{"formula": "LiCuInS₃", "sg": "Imm2", "case": "at 4.5 GPa", "xc": "PET-OMAD-S (machine-learned potential)", "volume [Å³ per atom]": 17.1}
{"formula": "Pt₃Cd₃Ga₂", "sg": "Pmm2", "xc": "r2SCAN meta-GGA", "density of states within about 0.2 eV of the Fermi level [states/eV per atom]": 0.314}
{"formula": "Zr3Pb3C4Ge2", "sg": "P3m1", "xc": "rev-vdW-DF2", "volume [Å³ per atom]": 20.5}
{"formula": "Co2Ag3", "sg": "R-3m", "xc": "GGA-PBE", "density [g/cm³]": 9.630, "mean distance to the nearest neighbour [Å]": 2.757, "lattice constant a [Å]": 2.757, "lattice constant c [Å]": 34.69, "mean distance from the Ag site to its 12 nearest neighbours [Å]": 2.798}
{"formula": "SnGeO2", "sg": "I4mm", "xc": "vdW-DF-C09", "energy relative to the P4/nmm order [meV/atom]": 1.168}
{"formula": "Hf3ZrNb2N6", "sg": "P3m1", "case": "-1.2% biaxial strain in the (0001) plane", "xc": "GGA-PBE", "remark": "doubtful", "energy relative to the unstrained cell [meV/atom]": 3.807}
{"formula": "Y6ScAlN8", "sg": "C2/m", "xc": "SevenNet-0 (machine-learned potential)", "bulk modulus [GPa]": 161}
{"formula": "HfSn2O6", "sg": "P-3m1", "xc": "MACE-MPA-0 (machine-learned potential)", "formation energy [eV per atom]": -2.27}
{"formula": "Ta₂PbSiGe₄", "sg": "P4̄2m", "case": "(001) plane strained biaxially by +2%", "xc": "r2SCAN meta-GGA", "density of states within about 0.2 eV of the Fermi level [states/eV per atom]": 0.636}
{"formula": "InAl₂N₃", "sg": "I4̄m2", "case": "cell parameters taken from GaAl₂N₃", "xc": "revPBE", "calculated smallest direct gap [eV]": 2.047}
{"formula": "TiNbO4", "sg": "I-4m2", "case": "at 7.5 GPa", "xc": "GGA-PBEsol", "volume [Å³ per atom]": 11.3}
{"formula": "TaCo2Ni", "sg": "Pmm2", "xc": "GGA-PBE", "remark": "doubtful", "largest spin moment on one atom [μB]": 1.444}
{"formula": "CuGaSTe", "sg": "I2₁2₁2₁", "case": "(010) plane strained biaxially by -2.4%", "xc": "r2SCAN meta-GGA", "calculated smallest direct gap [eV]": 0.615}
{"formula": "Si7C4Ge3", "sg": "Imm2", "case": "+3% biaxial strain in the (001) plane", "xc": "GGA-PBEsol", "volume [Å³ per atom]": 14.6}
{"formula": "Ga₄C", "sg": "R3̄m", "xc": "MACE-MPA-0 (machine-learned potential)", "volume [Å³ per atom]": 16.2}
{"formula": "Cs2CrS2", "sg": "Ibam", "xc": "GGA-PBE", "formation energy [eV per atom]": -0.89}